{"compound": "Ba3Ge2N2", "space_group": "P2_1/m", "method": "r²SCAN+rVV10", "shear elastic modulus [GPa]": 24, "modulus of elasticity [GPa]": 62}
{"compound": "Ta7MoN8 (tantalum molybdenum nitride)", "space_group": "P-6m2", "method": "DFT-PBEsol", "shear elastic modulus [GPa]": 252, "modulus of elasticity [GPa]": 615}